SrAlSi2 (space group No. 164) | r2SCAN meta-GGA | net spin moment: 0.0 μB/atom
ZnAu2BrCl3 (space group No. 46) | r2SCAN+rVV10 | theoretical density: 5.91 g/cm³ | energy above the convex hull of competing phases: 69 meV per atom | cohesive energy of the solid: 2.77 eV atom⁻¹
RbAlSi2O6 (space group C2221) | DFT-LDA | net spin moment: 0.0 μB/atom
KBe2F5 (space group No. 150) | r2SCAN+rVV10 (remark: without LO-TO splitting) | highest Γ-point phonon frequency: 995 1/cm
TiTcP (space group No. 62) | DFT (PBE) | formation enthalpy: -0.9 eV atom⁻¹
Na8Pd3As (space group No. 160) | r2SCAN meta-GGA | theoretical density: 3.00 g/cm³ | energy above the convex hull of competing phases: 74 meV per atom | cohesive energy of the solid: 2.16 eV atom⁻¹ | Fermi-level density of states: 0.66 per eV per atom
ThAsTe (space group No. 129) | r2SCAN+rVV10 | formation enthalpy: -1.4 eV atom⁻¹
BaAuSF (space group P42/ncm) | r2SCAN+rVV10 | theoretical density: 7.34 g/cm³ | energy above the convex hull of competing phases: -41 meV per atom | cohesive energy of the solid: 4.79 eV atom⁻¹